Calculated properties

Compound; Case; Functional; Remark; Isotropic 69Ga hyperfine parameter at the most spin-polarized atom in charge state -2 [MHz]
N vacancy with added H and F near the interface of Al2O3 on GaN(0001); 1.5 Å from the Al2O3/Ga-face GaN(0001) interface (interface 1), on the GaN side; HSE06; "one site in one model; this method missed its lab check"; 1327.7